DFT results

r2SCAN+rVV10 run on monoclinic Ba2Sn3Bi2 [#12] finished: width of the photon-energy range with hyperbolic dispersion = 0.00 eV, average interband ε₂ between 800 and 2500 nm = 35
r²SCAN run on Sr2PdAu [P21/m] finished: width of the photon-energy range with hyperbolic dispersion = 0.00 eV, average interband ε₂ between 800 and 2500 nm = 12
r²SCAN run on tetragonal La2MgPd3Ga4 [#115] finished: width of the photon-energy range with hyperbolic dispersion = 0.00 eV, average interband ε₂ between 800 and 2500 nm = 39
r²SCAN run on orthorhombic Y6Pd2Ga [#71] finished: width of the photon-energy range with hyperbolic dispersion = 0.00 eV, average interband ε₂ between 800 and 2500 nm = 39